Simulation summary

PBEsol run on MnFe in Cmmm, +2.4% biaxial strain in the (010) plane, other dimensions held (remark: doubtful) finished: avg. NN distance r_NN = 2.461 angstrom, smallest first-neighbour distance of manganese = 2.463 angstrom, first-shell Mn bond distance (max.) = 2.513 angstrom